{"formula": "Si-O bond breaking by HF + H3O⁺ (aqueous, SiO_xN_y cluster model Si(NHSiH3)(OSiH3)(OH)-OSiH3)", "case": "microsolvated by 3 additional H2O, c(preassociated etchant) = 1 mol/L, associative path", "xc": "LC-ωPBE-D3(BJ)/SMD//B3LYP-D4", "remark": "this method missed its lab check; the change with temperature is unreliable", "log10(k_Eyring/s⁻¹) per bond at 80 °C with 1 mol/L pre-associated etchant": 5.9}
{"formula": "the aqueous cleavage of the Si-O bond of Si(OH)3-OH by NH3", "case": "3 further explicit waters, etchant at 1 mol/L, associative path", "xc": "ωB97M-V/C-PCM//B3LYP-D4", "remark": "this method missed its lab check; the change with temperature is unreliable", "per-bond log10 TST rate (rate in s⁻¹) for 1 M etchant at T = 80 °C": -5.6}
{"formula": "aqueous cleavage of the Si-C bond of Si(OH)3-CH2NH2 (a cluster model of a low-k film, as made or after a plasma) by HF2⁻", "case": "with 3 extra explicit water molecules and 1 M etchant, via an associative route", "xc": "r2SCAN-D4/SMD//B3LYP-D4", "remark": "this method missed its lab check; the change with temperature is unreliable; B3LYP-D4 and ωB97M-V disagree, so the saddle may be misplaced", "per-bond log10 TST rate (rate in s⁻¹) for 1 M etchant at T = 80 °C": -3.3}
{"formula": "the aqueous cleavage of the Si-O bond of Si(OH)2F-OSi(OH)3 (a cluster model of SiO2) by OH⁻", "case": "no further explicit waters, etchant at 1 mol/L, associative path", "xc": "PBE0-D3(BJ)/SMD//B3LYP-D4", "remark": "this method missed its lab check; the change with temperature is unreliable; with so few waters the separated reactants lie too high, so the etchant seems too reactive", "per-bond log10 TST rate (rate in s⁻¹) for 1 M etchant at T = 80 °C": 7.2}
{"formula": "aqueous cleavage of the Al-O bond of [Al(OH)(H2O)4-OH2]²⁺ by water", "case": "water exchange in pure water, 3 additional explicit water molecules", "xc": "r2SCAN-D4/SMD//B3LYP-D4", "remark": "this method missed its lab check; the change with temperature is unreliable; continuum solvation is poor at so high a charge; ωB97M-V's barriers on metals are below measured ones", "log10 of the per-bond transition state theory rate in s⁻¹ at 80 °C in pure H2O": 7.8, "log10 of the per-bond transition state theory rate in s⁻¹ at 160 °C in pure H2O": 9.0}
{"formula": "Si-N bond scission by aqueous H3PO4 in Si(NHSiH3)3-NH2 (a model cluster for Si3N4)", "case": "with 3 extra explicit water molecules and 1 M etchant, via an associative route", "xc": "r2SCAN-D4/SMD//B3LYP-D4", "remark": "this method missed its lab check; the change with temperature is unreliable; ωB97M-V's Si-N barriers are far below those from measured etch rates", "per-bond log10 TST rate (rate in s⁻¹) for 1 M etchant at T = 80 °C": 8.7, "per-bond log10 TST rate (rate in s⁻¹) for 1 M etchant at T = 160 °C": 7.6}
{"formula": "breaking of the germanium–silicon bond of Ge(OSiH3)2(SiH3)-SiH3, a cluster mimicking SiGe covered by its native oxide, by the OH⁻ ion in water", "case": "with 3 extra explicit water molecules and 1 M etchant, via an associative route", "xc": "r2SCAN-D4/SMD//B3LYP-D4", "remark": "this method missed its lab check; the change with temperature is unreliable; rough, as its top isn't a saddle; ωB97M-V's barriers for Ge and SiGe are far above those from measured etch rates", "per-bond log10 TST rate (rate in s⁻¹) for 1 M etchant at T = 80 °C": 0.7}
{"formula": "the aqueous cleavage of the Al-N bond of Al(OH)2(H2O)-NHAl(OH)2(H2O) (a cluster model of AlN) by F⁻", "case": "3 further explicit waters, etchant at 1 mol/L, a path on which the metal first binds the new group", "xc": "ωB97M-V/C-PCM//B3LYP-D4", "remark": "this method missed its lab check; the change with temperature is unreliable; the metal has fewer neighbors than in many solids, so may react far more easily than its film; the metal may hold too few waters; ωB97M-V's barriers on metals are below measured ones; forms with a further bridge, which can be much lower, were left out", "per-bond log10 TST rate (rate in s⁻¹) for 1 M etchant at T = 80 °C": 6.6}
{"formula": "Ge-Si bond breaking by HCl(aq) in SiGe modeled as a GeH2(SiH3)-SiH3 cluster", "case": "direct reaction with 1 M pre-associated etchant without forming an adduct, 3 extra explicit solvent waters", "xc": "PBE0-D3(BJ)/SMD//B3LYP-D4", "remark": "this method missed its lab check; the change with temperature is unreliable; ωB97M-V's barriers for Ge and SiGe are far above those from measured etch rates", "log10(k_Eyring/s⁻¹) per bond at 80 °C with 1 mol/L pre-associated etchant": -10.6}
{"formula": "Si–Si bond breaking by F⁻ attack on SiH2(OH)-Si(OH)3 in water (cluster model for Si)", "case": "with 3 extra explicit water molecules and 1 M etchant, via an associative route", "xc": "PBE0-D3(BJ)/SMD//B3LYP-D4", "remark": "this method missed its lab check; the change with temperature is unreliable", "per-bond log10 TST rate (rate in s⁻¹) for 1 M etchant at T = 80 °C": -0.5}
{"formula": "Si(OSiH3)(OH)2–CH3 + F⁻(aq) (Si–C cleavage, low-k OSG cluster model)", "case": "with 3 extra explicit water molecules and 1 M etchant, via an associative route", "xc": "LC-ωPBE-D3(BJ)/SMD//B3LYP-D4", "remark": "this method missed its lab check; the change with temperature is unreliable", "per-bond log10 TST rate (rate in s⁻¹) for 1 M etchant at T = 80 °C": -15.4}
{"formula": "the aqueous cleavage of the Ge-O bond of Ge(OH)3-OGe(OH)3 (a cluster model of GeO2) by HO2⁻ (keeping its O-O bond)", "case": "3 further explicit waters, etchant at 1 mol/L, associative path", "xc": "r2SCAN-D4/SMD//B3LYP-D4", "remark": "this method missed its lab check; the change with temperature is unreliable", "per-bond log10 TST rate (rate in s⁻¹) for 1 M etchant at T = 80 °C": 7.1}
{"formula": "Zn-O bond-breaking reaction between HCl and Zn(OH)(H2O)2-OZn(OH)(H2O)2 in water (model cluster for oxides of In, Ga, Zn or Sn, including IGZO and ITO)", "case": "3 additional explicit water molecules, 1 M preassociated etchant, incoming ligand binds to the metal first", "xc": "LC-ωPBE-D3(BJ)/SMD//B3LYP-D4", "remark": "this method missed its lab check; the change with temperature is unreliable; the metal has fewer neighbors than in many solids, so may react far more easily than its film; the metal may hold too few waters; ωB97M-V's barriers on metals are below measured ones; forms with a further bridge, which can be much lower, were left out", "log10(k_Eyring/s⁻¹) per bond at 80 °C with 1 mol/L pre-associated etchant": 5.9}
{"formula": "Si-O bond-breaking step in wet etching of low-k SiCOH (modeled by the Si(CH3)2(OH)-OH cluster) by aqueous HF2⁻", "case": "with 3 extra explicit water molecules and 1 M etchant, via an associative route", "xc": "PBE0-D3(BJ)/SMD//B3LYP-D4", "remark": "this method missed its lab check; the change with temperature is unreliable", "per-bond log10 TST rate (rate in s⁻¹) for 1 M etchant at T = 80 °C": 1.1}
{"formula": "acidic Ti–O hydrolysis (cluster: Ti(OH)3-OTi(OH)3, model for: TiO2, etchant: aq. H3O⁺)", "case": "1 M etchant, +3 explicit H2O, hydrolytic cleavage", "xc": "ωB97M-V/C-PCM//B3LYP-D4", "remark": "this method missed its lab check; the change with temperature is unreliable; the metal has fewer neighbors than in many solids, so may react far more easily than its film; the metal may hold too few waters; ωB97M-V's barriers on metals are below measured ones; forms with a further bridge, which can be much lower, were left out", "per-bond log10 TST rate (rate in s⁻¹) for 1 M etchant at T = 80 °C": 4.3, "per-bond log10 TST rate (rate in s⁻¹) for 1 M etchant at T = 160 °C": 3.6}
{"formula": "aqueous-phase Si–O bond scission by HF + H3O⁺ in the SiO2 model cluster Si(OSiH3)2Cl-OSiH3", "case": "microsolvated by 3 additional H2O, c(preassociated etchant) = 1 mol/L, associative path", "xc": "ωB97M-V/C-PCM//B3LYP-D4", "remark": "this method missed its lab check; the change with temperature is unreliable", "log10(k_Eyring/s⁻¹) per bond at 80 °C with 1 mol/L pre-associated etchant": -1.7}
{"formula": "splitting of the Ge-Ge bond by aqueous F⁻ in the GeH(GeH3)F-GeH3 cluster representing germanium", "case": "with 3 extra explicit water molecules and 1 M etchant, via an associative route", "xc": "LC-ωPBE-D3(BJ)/SMD//B3LYP-D4", "remark": "this method missed its lab check; the change with temperature is unreliable; ωB97M-V's barriers for Ge and SiGe are far above those from measured etch rates", "per-bond log10 TST rate (rate in s⁻¹) for 1 M etchant at T = 80 °C": -10.1}
{"formula": "Hf-O bond-breaking reaction in wet etching of Hf silicate by aqueous HF (cluster model Hf(OH)3-OSi(OH)3)", "case": "3 additional explicit waters, etchant concentration 1 mol/L, via initial coordination of the entering group to the metal", "xc": "PBE0-D3(BJ)/SMD//B3LYP-D4", "remark": "this method missed its lab check; the change with temperature is unreliable; the metal has fewer neighbors than in many solids, so may react far more easily than its film; the metal may hold too few waters; ωB97M-V's barriers on metals are below measured ones; forms with a further bridge, which can be much lower, were left out", "per-bond log10 TST rate (rate in s⁻¹) for 1 M etchant at T = 80 °C": 4.7}
{"formula": "Y–O bond cleavage in YF2(H2O)-OY(OH)2(H2O) (a cluster model of Y2O3) by HF2⁻ in aqueous solution", "case": "3 additional explicit waters, etchant concentration 1 mol/L, via initial coordination of the entering group to the metal", "xc": "r2SCAN-D4/SMD//B3LYP-D4", "remark": "this method missed its lab check; the change with temperature is unreliable; rough, as its top isn't a saddle; the metal has fewer neighbors than in many solids, so may react far more easily than its film; the metal may hold too few waters; ωB97M-V's barriers on metals are below measured ones; forms with a further bridge, which can be much lower, were left out", "per-bond log10 TST rate (rate in s⁻¹) for 1 M etchant at T = 80 °C": 7.6}
{"formula": "reaction of Si(OH)3-OH with the H2PO4⁻ ion in water that breaks the Si-O bond", "case": "with 3 extra explicit water molecules and 1 M etchant, via an associative route", "xc": "PBE0-D3(BJ)/SMD//B3LYP-D4", "remark": "this method missed its lab check; the change with temperature is unreliable", "per-bond log10 TST rate (rate in s⁻¹) for 1 M etchant at T = 80 °C": 3.1, "per-bond log10 TST rate (rate in s⁻¹) for 1 M etchant at T = 160 °C": 3.2}
{"formula": "aqueous oxidation of the Si-Si bond of SiH-Si under the dimer of a nine-atom cage cut from Si(100) and capped with H (a cluster model of silicon) by peracetic acid", "case": "3 additional explicit water molecules, 1 M etchant, single-step oxidation", "xc": "LC-ωPBE-D3(BJ)/SMD//B3LYP-D4", "remark": "this method missed its lab check; the change with temperature is unreliable", "per-bond log10 TST rate (rate in s⁻¹) for 1 M etchant at T = 80 °C": -8.2}
{"formula": "the aqueous cleavage of the Si-N bond of Si(NH2)3-NHCH3 (a cluster model of SiCN) by HF2⁻", "case": "3 further explicit waters, etchant at 1 mol/L, associative path", "xc": "ωB97M-V/C-PCM//B3LYP-D4", "remark": "this method missed its lab check; the change with temperature is unreliable; ωB97M-V's Si-N barriers are far below those from measured etch rates", "per-bond log10 TST rate (rate in s⁻¹) for 1 M etchant at T = 80 °C": 4.4}
{"formula": "Si–O bond-breaking step in the wet etching of SiO2 (modeled by the Si(OH)3-OSi(OH)3 cluster) by aqueous HF with HCl", "case": "microsolvated by 3 additional H2O, c(preassociated etchant) = 1 mol/L, associative path", "xc": "PBE0-D3(BJ)/SMD//B3LYP-D4", "remark": "this method missed its lab check; the change with temperature is unreliable", "log10(k_Eyring/s⁻¹) per bond at 80 °C with 1 mol/L pre-associated etchant": 3.7}
{"formula": "the aqueous cleavage of the Si-N bond of Si(OH)3-NHBH2 (a cluster model of SiBN) by HF2⁻", "case": "3 further explicit waters, etchant at 1 mol/L, associative path", "xc": "LC-ωPBE-D3(BJ)/SMD//B3LYP-D4", "remark": "this method missed its lab check; the change with temperature is unreliable; ωB97M-V's Si-N barriers are far below those from measured etch rates", "per-bond log10 TST rate (rate in s⁻¹) for 1 M etchant at T = 80 °C": 0.3}
{"formula": "aqueous cleavage of the Zn-O bond of Zn(OH)(H2O)2-OZn(OH)(H2O)2 (a cluster model of an oxide of In, Ga, Zn or Sn, such as IGZO or ITO) by oxalic acid", "case": "3 additional explicit waters, etchant concentration 1 mol/L, via initial coordination of the entering group to the metal", "xc": "PBE0-D3(BJ)/SMD//B3LYP-D4", "remark": "this method missed its lab check; the change with temperature is unreliable; the metal has fewer neighbors than in many solids, so may react far more easily than its film; the metal may hold too few waters; ωB97M-V's barriers on metals are below measured ones; forms with a further bridge, which can be much lower, were left out", "per-bond log10 TST rate (rate in s⁻¹) for 1 M etchant at T = 80 °C": 9.8}
{"formula": "the aqueous oxidation of the Si-H bond of Si(SiH3)(PH2)(OH)-H (a cluster model of silicon with phosphorus) by H2O2", "case": "3 further explicit waters, etchant at 1 mol/L, multistep oxidation", "xc": "LC-ωPBE-D3(BJ)/SMD//B3LYP-D4", "remark": "this method missed its lab check; the change with temperature is unreliable", "per-bond log10 TST rate (rate in s⁻¹) for 1 M etchant at T = 80 °C": -8.9}
{"formula": "oxidative reaction of CH3C(O)OOH with the Si–Si linkage of the silicon model cluster SiHF2–SiH3 in aqueous medium", "case": "3 more waters included explicitly, 1 mol dm⁻³ etchant, oxidation proceeds stepwise", "xc": "LC-ωPBE-D3(BJ)/SMD//B3LYP-D4", "remark": "this method missed its lab check; the change with temperature is unreliable", "per-bond log10 TST rate (rate in s⁻¹) for 1 M etchant at T = 80 °C": 0.3}
{"formula": "the aqueous cleavage of the Si-Si bond of Si(OH)3-SiH3 (a cluster model of silicon) by HCl", "case": "3 further explicit waters, etchant at 1 mol/L, its parts already together, direct path with no adduct", "xc": "ωB97M-V/C-PCM//B3LYP-D4", "remark": "this method missed its lab check; the change with temperature is unreliable", "log10(k_Eyring/s⁻¹) per bond at 80 °C with 1 mol/L pre-associated etchant": -7.1}
{"formula": "cleavage of the Si-H bond in Si(OH)F2-H by aqueous F⁻", "case": "with 3 extra explicit water molecules and 1 M etchant, via an associative route", "xc": "LC-ωPBE-D3(BJ)/SMD//B3LYP-D4", "remark": "this method missed its lab check; the change with temperature is unreliable", "per-bond log10 TST rate (rate in s⁻¹) for 1 M etchant at T = 80 °C": -2.1}
{"formula": "Si–O bond cleavage in SiF3-OSiH3 (a cluster model of SiO2) by HF2⁻ in aqueous solution", "case": "with 3 extra explicit water molecules and 1 M etchant, via an associative route", "xc": "LC-ωPBE-D3(BJ)/SMD//B3LYP-D4", "remark": "this method missed its lab check; the change with temperature is unreliable; rough, as its top isn't a saddle", "per-bond log10 TST rate (rate in s⁻¹) for 1 M etchant at T = 80 °C": 7.1}
{"formula": "aqueous cleavage of the Si-Si bond of SiH(OSiH3)2-SiH3 (a cluster model of silicon's native oxide) by F⁻", "case": "with 3 extra explicit water molecules and 1 M etchant, via an associative route", "xc": "r2SCAN-D4/SMD//B3LYP-D4", "remark": "this method missed its lab check; the change with temperature is unreliable; B3LYP-D4 and ωB97M-V disagree, so the saddle may be misplaced", "per-bond log10 TST rate (rate in s⁻¹) for 1 M etchant at T = 80 °C": 3.0}
{"formula": "aqueous-phase H2O2 oxidation of the Si(SiH3)(OH)2-SiH3 cluster model of Si at its Si-Si bond", "case": "3 more waters included explicitly, 1 mol dm⁻³ etchant, oxidation proceeds stepwise", "xc": "PBE0-D3(BJ)/SMD//B3LYP-D4", "remark": "this method missed its lab check; the change with temperature is unreliable", "per-bond log10 TST rate (rate in s⁻¹) for 1 M etchant at T = 80 °C": -0.4}